DFT results

We ran r2SCAN+D3(BJ) on ordered Bi₂S₀.₅Se₀.₅Te₂ in Cm and found that its average distance d_avg from Bi to the 4 nearest atoms is 3.010 Å.
We ran rev-vdW-DF2 on Ba₂BiSb₃O₈ in Cm and found that its average distance d_avg from Bi to the 4 nearest atoms is 2.208 Å and its average distance d_avg from Sb to the 4 nearest atoms is 2.122 Å.
We ran r2SCAN meta-GGA on Ga4Al2PBi4Sb in P1 and found that its average distance d_avg from Bi to the 4 nearest atoms is 2.741 Å.
We ran DFT (PBEsol) on Zn₂Sn₂P₂BiSb in P1 and found that its average distance d_avg from Bi to the 4 nearest atoms is 2.796 Å.
When Au₃Sn₃BiSb₂ in P1 is calculated with r2SCAN meta-GGA, the average distance d_avg from Bi to the 4 nearest atoms is 2.971 Å.